Q: What does r2SCAN ΔSCF on r2SCAN+rVV10 geometries give for a surface Cu atom (bonded to O; 2.8 Å below the adsorbate-free surface's top heavy atom) beside the adsorbed product of the step HfCl4 → HfCl3* + Cl* on Cu$_{2}$O(111) (clean surface) (coverage 0.81 per nm²) (remark: its lab check passed, but had no case like this; another termination may be more stable; the surface is metastable, as it has a lower form; the product may have lower forms; less sure for a transition metal in a compound)?
A: The Cu 2p3/2 CLS in the initial-state approximation, relative to the substrate peak is -0.05 eV.